Computed values

A Zn atom (bonded to 3 O; to 4 O without the defect; 2.56 Å from the defect) at an O vacancy (charge 0; the missing O was bonded to 2 In and 1 Zn; nearest metals In at 1.7 Å, In at 2.0 Å, Zn at 2.6 Å, Ga at 3.4 Å and Ga at 3.7 Å) in InGaZnO4 in the amorphous phase was studied in r²SCAN (remark: not checked against measurements; a learned potential made the glass; with the core hole its sign may differ), where its Zn 1s binding energy shift in the initial-state approximation, relative to the Zn mean in the pristine film equals 0.61 eV and its initial-state Zn 1s core-level binding energy shift relative to the same atom in the defect-free structure equals 1.02 eV.